Relaxed structures from a DFT study of Si2Cl6 adsorbed on Si-terminated IrSi(011) (axes b < a < c) precovered with 7.6 Si per nm²

They can include metastable forms and reference structures, such as a clean host or a free molecule. Learned potentials proposed many of the starting structures, and made any amorphous part.

A slab (Cl6Ir48Si62), relaxed in rev-vdW-DF2 with the first 48 atoms held:
116
Lattice="13.176 0 0 -5.5698 11.9409 0 0 0 27.5" pbc="T T F"
Si 6.923 2.416 6
Si -0.296 2.818 6
Si 2.237 5.401 6
Si 8.194 5.803 6
Si -2.449 8.386 6
Si 3.507 8.788 6
Si 6.04 11.371 6
Si -1.179 11.774 6
Ir 0.398 0.6 6.788
Ir 4.62 2.107 6.788
Ir 8.888 3.585 6.788
Ir -0.066 5.092 6.788
Ir 4.201 6.571 6.788
Ir 8.423 8.078 6.788
Ir -0.485 9.556 6.788
Ir 3.737 11.063 6.788
Ir 6.696 0.194 7.05
Ir 10.963 1.672 7.05
Ir 2.009 3.179 7.05
Ir 6.277 4.657 7.05
Ir -2.677 6.164 7.05
Ir 1.59 7.643 7.05
Ir 5.812 9.15 7.05
Ir -3.096 10.628 7.05
Si 2.703 0.961 7.837
Si 8.66 1.364 7.837
Si 11.193 3.947 7.837
Si 3.973 4.349 7.837
Si 6.506 6.932 7.837
Si -0.713 7.334 7.837
Si 1.82 9.917 7.837
Si 7.777 10.319 7.837
Si 12.434 0.724 8.916
Si 5.215 1.126 8.916
Si 7.747 3.709 8.916
Si 0.528 4.111 8.916
Si 3.061 6.694 8.916
Si 9.018 7.096 8.916
Si -1.625 9.68 8.916
Si 4.331 10.082 8.916
Ir 10.131 0.415 9.704
Ir 1.222 1.894 9.704
Ir 5.444 3.401 9.704
Ir 9.712 4.879 9.704
Ir 0.758 6.386 9.704
Ir 5.025 7.864 9.704
Ir -3.929 9.371 9.704
Ir 0.339 10.849 9.704
Ir 2.847 4.503 9.949
Ir 7.533 1.517 9.951
Ir -1.382 2.981 10.025
Ir 7.108 5.964 10.027
Ir -1.84 7.487 9.952
Ir 2.42 8.95 10.029
Ir 6.65 10.471 9.95
Ir -2.266 11.935 10.028
Si 3.524 2.295 10.72
Si 9.512 2.64 10.726
Si -1.165 5.281 10.721
Si 4.827 5.623 10.727
Si 7.327 8.266 10.72
Si 0.139 8.609 10.729
Si 2.639 11.251 10.722
Si -4.547 11.594 10.73
Si 0.054 1.987 11.806
Si 6.025 2.484 11.83
Si 8.543 4.973 11.809
Si 1.336 5.47 11.828
Si 3.851 7.955 11.807
Si -3.347 8.456 11.831
Si -0.832 10.942 11.809
Si 5.144 11.434 11.827
Ir 6.739 0.223 12.53
Ir 2.054 3.209 12.518
Ir -2.635 6.195 12.537
Ir 5.853 9.177 12.527
Ir 8.308 2.727 12.828
Ir 3.619 5.711 12.824
Ir -1.065 8.697 12.83
Ir 7.431 11.685 12.832
Ir 4.082 1.207 12.864
Ir 10.958 1.691 12.86
Ir -0.605 4.192 12.859
Ir 6.274 4.678 12.886
Ir 7.884 7.177 12.86
Ir 1.585 7.662 12.886
Ir 3.198 10.161 12.865
Ir -3.097 10.649 12.889
Si 1.775 1.002 13.601
Si 10.264 3.978 13.591
Si 5.574 6.964 13.591
Si 0.888 9.955 13.594
Si 9.089 0.446 13.73
Si 4.397 3.43 13.73
Si -0.291 6.413 13.734
Si 8.207 9.396 13.736
Si 5.401 0.148 14.631
Si 0.711 3.121 14.617
Si 9.195 6.115 14.629
Si 4.503 9.081 14.628
Si 12.166 1.002 14.813
Si 7.505 3.979 14.829
Si 2.8 6.947 14.831
Si -1.875 9.942 14.833
Si 6.518 10.383 14.939
Si 7.428 1.441 14.975
Si 2.726 4.415 14.965
Si -1.953 7.404 14.982
Cl 10.885 3.34 17.094
Cl -4.317 11.905 17.306
Cl 10.201 0.132 17.906
Si 11.295 1.795 18.393
Cl 1.436 3.094 18.471
Si 0.426 1.317 18.617
Cl 10.705 2.431 20.255
Cl 0.676 0.534 20.494

A slab (Cl6Ir48Si62), relaxed in rev-vdW-DF2 with the first 48 atoms held:
116
Lattice="13.176 0 0 -5.5698 11.9409 0 0 0 27.5" pbc="T T F"
Si 6.923 2.416 6
Si -0.296 2.818 6
Si 2.237 5.401 6
Si 8.194 5.803 6
Si -2.449 8.386 6
Si 3.507 8.788 6
Si 6.04 11.371 6
Si -1.179 11.774 6
Ir 0.398 0.6 6.788
Ir 4.62 2.107 6.788
Ir 8.888 3.585 6.788
Ir -0.066 5.092 6.788
Ir 4.201 6.571 6.788
Ir 8.423 8.078 6.788
Ir -0.485 9.556 6.788
Ir 3.737 11.063 6.788
Ir 6.696 0.194 7.05
Ir 10.963 1.672 7.05
Ir 2.009 3.179 7.05
Ir 6.277 4.657 7.05
Ir -2.677 6.164 7.05
Ir 1.59 7.643 7.05
Ir 5.812 9.15 7.05
Ir -3.096 10.628 7.05
Si 2.703 0.961 7.837
Si 8.66 1.364 7.837
Si 11.193 3.947 7.837
Si 3.973 4.349 7.837
Si 6.506 6.932 7.837
Si -0.713 7.334 7.837
Si 1.82 9.917 7.837
Si 7.777 10.319 7.837
Si 12.434 0.724 8.916
Si 5.215 1.126 8.916
Si 7.747 3.709 8.916
Si 0.528 4.111 8.916
Si 3.061 6.694 8.916
Si 9.018 7.096 8.916
Si -1.625 9.68 8.916
Si 4.331 10.082 8.916
Ir 10.131 0.415 9.704
Ir 1.222 1.894 9.704
Ir 5.444 3.401 9.704
Ir 9.712 4.879 9.704
Ir 0.758 6.386 9.704
Ir 5.025 7.864 9.704
Ir -3.929 9.371 9.704
Ir 0.339 10.849 9.704
Ir 6.651 10.474 9.946
Ir 7.533 1.518 9.952
Ir -1.382 2.98 10.029
Ir 2.847 4.501 9.951
Ir 7.108 5.965 10.028
Ir -1.839 7.487 9.951
Ir 2.421 8.952 10.029
Ir -2.265 11.936 10.027
Si 3.522 2.295 10.724
Si 9.514 2.638 10.73
Si -1.163 5.281 10.723
Si 4.827 5.623 10.729
Si 7.328 8.266 10.717
Si 0.138 8.612 10.73
Si 2.637 11.254 10.721
Si -4.547 11.595 10.728
Si 0.054 1.99 11.81
Si 6.025 2.487 11.832
Si 8.542 4.973 11.809
Si 1.34 5.468 11.829
Si 3.855 7.958 11.806
Si -3.345 8.456 11.829
Si -0.828 10.947 11.811
Si 5.142 11.444 11.829
Ir 6.74 0.228 12.537
Ir 2.054 3.213 12.539
Ir -2.633 6.196 12.532
Ir 5.859 9.181 12.512
Ir 8.308 2.729 12.83
Ir 3.624 5.717 12.829
Ir -1.065 8.703 12.833
Ir 7.423 11.685 12.829
Ir 4.083 1.212 12.868
Ir 10.961 1.697 12.888
Ir -0.603 4.195 12.866
Ir 6.275 4.681 12.886
Ir 7.886 7.179 12.862
Ir 1.585 7.666 12.87
Ir 3.199 10.165 12.859
Ir -3.101 10.653 12.878
Si 1.771 1 13.594
Si 10.262 3.985 13.594
Si 5.579 6.974 13.595
Si 0.891 9.955 13.599
Si 9.086 0.446 13.733
Si 4.399 3.435 13.738
Si -0.283 6.419 13.735
Si 8.199 9.404 13.725
Si 5.395 0.14 14.634
Si 0.71 3.132 14.635
Si 9.196 6.112 14.629
Si 4.521 9.092 14.609
Si 12.179 0.984 14.834
Si 7.49 3.971 14.834
Si 2.816 6.981 14.814
Si -1.887 9.955 14.829
Si 7.42 1.433 14.978
Si 2.732 4.432 14.973
Si -1.96 7.409 14.961
Si 6.535 10.389 14.972
Cl 0.751 8.647 17.172
Cl 5.238 6.913 17.615
Cl 3.458 10.548 17.69
Si 2.312 9.028 18.453
Cl 2.423 5.447 18.71
Si 3.621 7.103 18.864
Cl 1.512 9.627 20.241
Cl 4.334 7.25 20.779

A slab (Cl6Ir48Si62), relaxed in rev-vdW-DF2 with the first 48 atoms held:
116
Lattice="13.176 0 0 -5.5698 11.9409 0 0 0 27.5" pbc="T T F"
Si 6.923 2.416 6
Si -0.296 2.818 6
Si 2.237 5.401 6
Si 8.194 5.803 6
Si -2.449 8.386 6
Si 3.507 8.788 6
Si 6.04 11.371 6
Si -1.179 11.774 6
Ir 0.398 0.6 6.788
Ir 4.62 2.107 6.788
Ir 8.888 3.585 6.788
Ir -0.066 5.092 6.788
Ir 4.201 6.571 6.788
Ir 8.423 8.078 6.788
Ir -0.485 9.556 6.788
Ir 3.737 11.063 6.788
Ir 6.696 0.194 7.05
Ir 10.963 1.672 7.05
Ir 2.009 3.179 7.05
Ir 6.277 4.657 7.05
Ir -2.677 6.164 7.05
Ir 1.59 7.643 7.05
Ir 5.812 9.15 7.05
Ir -3.096 10.628 7.05
Si 2.703 0.961 7.837
Si 8.66 1.364 7.837
Si 11.193 3.947 7.837
Si 3.973 4.349 7.837
Si 6.506 6.932 7.837
Si -0.713 7.334 7.837
Si 1.82 9.917 7.837
Si 7.777 10.319 7.837
Si 12.434 0.724 8.916
Si 5.215 1.126 8.916
Si 7.747 3.709 8.916
Si 0.528 4.111 8.916
Si 3.061 6.694 8.916
Si 9.018 7.096 8.916
Si -1.625 9.68 8.916
Si 4.331 10.082 8.916
Ir 10.131 0.415 9.704
Ir 1.222 1.894 9.704
Ir 5.444 3.401 9.704
Ir 9.712 4.879 9.704
Ir 0.758 6.386 9.704
Ir 5.025 7.864 9.704
Ir -3.929 9.371 9.704
Ir 0.339 10.849 9.704
Ir 7.534 1.518 9.945
Ir -1.382 2.979 10.027
Ir 2.846 4.503 9.952
Ir 7.107 5.964 10.029
Ir -1.84 7.485 9.95
Ir 2.421 8.949 10.028
Ir 6.65 10.472 9.95
Ir -2.266 11.937 10.028
Si 3.521 2.297 10.72
Si 9.512 2.638 10.729
Si -1.163 5.28 10.722
Si 4.826 5.623 10.73
Si 7.327 8.265 10.721
Si 0.139 8.608 10.73
Si 2.642 11.25 10.715
Si -4.548 11.596 10.729
Si 0.054 1.988 11.81
Si 6.024 2.486 11.828
Si 8.54 4.971 11.809
Si 1.338 5.469 11.831
Si 3.854 7.955 11.808
Si -3.347 8.45 11.828
Si -0.833 10.941 11.805
Si 5.143 11.439 11.829
Ir 6.742 0.223 12.507
Ir 2.053 3.21 12.535
Ir -2.634 6.194 12.531
Ir 5.855 9.178 12.527
Ir 8.305 2.728 12.829
Ir 3.621 5.712 12.83
Ir -1.062 8.701 12.832
Ir 7.424 11.685 12.832
Ir 4.081 1.205 12.858
Ir 10.957 1.694 12.88
Ir -0.605 4.193 12.865
Ir 6.272 4.677 12.887
Ir 7.885 7.176 12.863
Ir 1.587 7.663 12.886
Ir 3.198 10.16 12.86
Ir -3.104 10.647 12.867
Si 1.774 0.996 13.601
Si 10.261 3.982 13.594
Si 5.575 6.968 13.594
Si 0.892 9.957 13.594
Si 9.081 0.444 13.725
Si 4.397 3.427 13.733
Si -0.287 6.414 13.739
Si 8.205 9.399 13.733
Si 5.404 0.129 14.605
Si 0.708 3.122 14.632
Si 9.196 6.108 14.63
Si 4.508 9.091 14.627
Si 12.171 0.994 14.831
Si 7.486 3.965 14.836
Si 2.8 6.952 14.834
Si -1.879 9.966 14.816
Si 7.413 1.427 14.967
Si 2.732 4.414 14.979
Si -1.964 7.412 14.958
Si 6.526 10.39 14.956
Cl -3.962 11.469 17.224
Cl 0.544 9.612 17.475
Cl 4.368 1.361 17.724
Si -2.343 11.762 18.456
Cl -2.271 8.174 18.617
Si -1.043 9.809 18.764
Cl 2.503 0.351 20.299
Cl -0.268 9.902 20.66

A slab (Cl6Ir48Si62), relaxed in rev-vdW-DF2 with the first 48 atoms held:
116
Lattice="13.176 0 0 -5.5698 11.9409 0 0 0 27.5" pbc="T T F"
Si 6.923 2.416 6
Si -0.296 2.818 6
Si 2.237 5.401 6
Si 8.194 5.803 6
Si -2.449 8.386 6
Si 3.507 8.788 6
Si 6.04 11.371 6
Si -1.179 11.774 6
Ir 0.398 0.6 6.788
Ir 4.62 2.107 6.788
Ir 8.888 3.585 6.788
Ir -0.066 5.092 6.788
Ir 4.201 6.571 6.788
Ir 8.423 8.078 6.788
Ir -0.485 9.556 6.788
Ir 3.737 11.063 6.788
Ir 6.696 0.194 7.05
Ir 10.963 1.672 7.05
Ir 2.009 3.179 7.05
Ir 6.277 4.657 7.05
Ir -2.677 6.164 7.05
Ir 1.59 7.643 7.05
Ir 5.812 9.15 7.05
Ir -3.096 10.628 7.05
Si 2.703 0.961 7.837
Si 8.66 1.364 7.837
Si 11.193 3.947 7.837
Si 3.973 4.349 7.837
Si 6.506 6.932 7.837
Si -0.713 7.334 7.837
Si 1.82 9.917 7.837
Si 7.777 10.319 7.837
Si 12.434 0.724 8.916
Si 5.215 1.126 8.916
Si 7.747 3.709 8.916
Si 0.528 4.111 8.916
Si 3.061 6.694 8.916
Si 9.018 7.096 8.916
Si -1.625 9.68 8.916
Si 4.331 10.082 8.916
Ir 10.131 0.415 9.704
Ir 1.222 1.894 9.704
Ir 5.444 3.401 9.704
Ir 9.712 4.879 9.704
Ir 0.758 6.386 9.704
Ir 5.025 7.864 9.704
Ir -3.929 9.371 9.704
Ir 0.339 10.849 9.704
Ir 2.847 4.503 9.949
Ir 7.533 1.517 9.951
Ir -1.382 2.981 10.025
Ir 7.108 5.965 10.027
Ir -1.84 7.487 9.953
Ir 2.42 8.95 10.029
Ir 6.65 10.471 9.951
Ir -2.266 11.935 10.028
Si 3.524 2.295 10.72
Si 9.512 2.641 10.726
Si -1.165 5.282 10.722
Si 4.828 5.623 10.727
Si 7.327 8.266 10.721
Si 0.139 8.609 10.73
Si 2.639 11.251 10.722
Si -4.547 11.594 10.731
Si 0.055 1.988 11.807
Si 6.026 2.485 11.83
Si 8.543 4.975 11.809
Si 1.336 5.472 11.829
Si 3.852 7.957 11.807
Si -3.347 8.458 11.831
Si -0.831 10.944 11.81
Si 5.145 11.435 11.827
Ir 6.74 0.224 12.531
Ir 2.054 3.211 12.519
Ir -2.634 6.197 12.538
Ir 5.854 9.179 12.531
Ir 8.308 2.729 12.828
Ir 3.619 5.713 12.824
Ir -1.065 8.699 12.831
Ir 7.431 11.687 12.834
Ir 4.083 1.209 12.864
Ir 10.958 1.693 12.857
Ir -0.604 4.194 12.861
Ir 6.274 4.681 12.884
Ir 7.885 7.18 12.862
Ir 1.586 7.665 12.887
Ir 3.199 10.163 12.866
Ir -3.097 10.652 12.889
Si 1.775 1.005 13.603
Si 10.264 3.98 13.59
Si 5.574 6.966 13.591
Si 0.889 9.956 13.595
Si 9.089 0.449 13.729
Si 4.398 3.433 13.73
Si -0.29 6.416 13.735
Si 8.207 9.399 13.738
Si 5.401 0.149 14.631
Si 0.712 3.123 14.619
Si 9.195 6.117 14.63
Si 4.504 9.085 14.63
Si 12.164 1.007 14.812
Si 7.503 3.981 14.828
Si 2.802 6.949 14.831
Si -1.876 9.944 14.834
Si 6.52 10.387 14.945
Si 7.428 1.443 14.974
Si 2.728 4.417 14.966
Si -1.953 7.405 14.983
Cl 10.754 3.309 17.058
Cl 1.199 0.037 17.389
Cl 10.149 0.092 17.892
Si 11.178 1.793 18.387
Cl 1.265 3.209 18.464
Si 0.32 1.399 18.654
Cl 10.523 2.433 20.225
Cl 0.58 0.686 20.559

A slab (Cl6Ir48Si62), relaxed in rev-vdW-DF2 with the first 48 atoms held:
116
Lattice="13.176 0 0 -5.5698 11.9409 0 0 0 27.5" pbc="T T F"
Si 6.923 2.416 6
Si -0.296 2.818 6
Si 2.237 5.401 6
Si 8.194 5.803 6
Si -2.449 8.386 6
Si 3.507 8.788 6
Si 6.04 11.371 6
Si -1.179 11.774 6
Ir 0.398 0.6 6.788
Ir 4.62 2.107 6.788
Ir 8.888 3.585 6.788
Ir -0.066 5.092 6.788
Ir 4.201 6.571 6.788
Ir 8.423 8.078 6.788
Ir -0.485 9.556 6.788
Ir 3.737 11.063 6.788
Ir 6.696 0.194 7.05
Ir 10.963 1.672 7.05
Ir 2.009 3.179 7.05
Ir 6.277 4.657 7.05
Ir -2.677 6.164 7.05
Ir 1.59 7.643 7.05
Ir 5.812 9.15 7.05
Ir -3.096 10.628 7.05
Si 2.703 0.961 7.837
Si 8.66 1.364 7.837
Si 11.193 3.947 7.837
Si 3.973 4.349 7.837
Si 6.506 6.932 7.837
Si -0.713 7.334 7.837
Si 1.82 9.917 7.837
Si 7.777 10.319 7.837
Si 12.434 0.724 8.916
Si 5.215 1.126 8.916
Si 7.747 3.709 8.916
Si 0.528 4.111 8.916
Si 3.061 6.694 8.916
Si 9.018 7.096 8.916
Si -1.625 9.68 8.916
Si 4.331 10.082 8.916
Ir 10.131 0.415 9.704
Ir 1.222 1.894 9.704
Ir 5.444 3.401 9.704
Ir 9.712 4.879 9.704
Ir 0.758 6.386 9.704
Ir 5.025 7.864 9.704
Ir -3.929 9.371 9.704
Ir 0.339 10.849 9.704
Ir 7.534 1.518 9.945
Ir -1.382 2.979 10.027
Ir 2.846 4.503 9.952
Ir 7.107 5.965 10.029
Ir -1.84 7.485 9.95
Ir 2.421 8.949 10.028
Ir 6.65 10.472 9.95
Ir -2.266 11.937 10.029
Si 3.521 2.298 10.72
Si 9.512 2.639 10.729
Si -1.163 5.28 10.722
Si 4.826 5.623 10.73
Si 7.327 8.265 10.721
Si 0.139 8.608 10.73
Si 2.642 11.251 10.715
Si -4.549 11.596 10.729
Si 0.054 1.989 11.811
Si 6.024 2.486 11.828
Si 8.541 4.972 11.809
Si 1.337 5.47 11.831
Si 3.853 7.955 11.808
Si -3.347 8.451 11.828
Si -0.834 10.941 11.805
Si 5.143 11.439 11.828
Ir 6.742 0.223 12.507
Ir 2.053 3.211 12.535
Ir -2.634 6.195 12.532
Ir 5.855 9.178 12.527
Ir 8.305 2.728 12.829
Ir 3.621 5.713 12.83
Ir -1.062 8.702 12.832
Ir 7.424 11.686 12.832
Ir 4.081 1.205 12.857
Ir 10.957 1.694 12.879
Ir -0.605 4.194 12.866
Ir 6.272 4.678 12.887
Ir 7.885 7.176 12.863
Ir 1.586 7.663 12.886
Ir 3.198 10.161 12.859
Ir -3.104 10.648 12.868
Si 1.774 0.997 13.601
Si 10.26 3.983 13.594
Si 5.575 6.968 13.594
Si 0.892 9.957 13.595
Si 9.081 0.445 13.725
Si 4.397 3.427 13.732
Si -0.288 6.415 13.739
Si 8.205 9.399 13.734
Si 5.404 0.13 14.604
Si 0.708 3.122 14.632
Si 9.197 6.11 14.631
Si 4.507 9.091 14.626
Si 12.169 0.995 14.831
Si 7.487 3.966 14.835
Si 2.799 6.953 14.834
Si -1.878 9.967 14.816
Si 7.413 1.428 14.967
Si 2.732 4.415 14.977
Si -1.962 7.413 14.962
Si 6.525 10.39 14.954
Cl -3.994 11.462 17.218
Cl 0.535 9.688 17.518
Cl 4.308 1.403 17.683
Si -2.384 11.806 18.448
Cl -2.271 8.22 18.637
Si -1.066 9.871 18.791
Cl 2.449 0.429 20.276
Cl -0.316 9.983 20.695
